Computed values

1. corundum (Al2O3), carbon-magnesium pair (C_{Al}–Mg_{Al}), C1 geometry, q = 0: PBEsol at r2SCAN's lattice interatomic distance d_C–O from the defect C, averaged over 3 adjacent O atoms 1.300 Å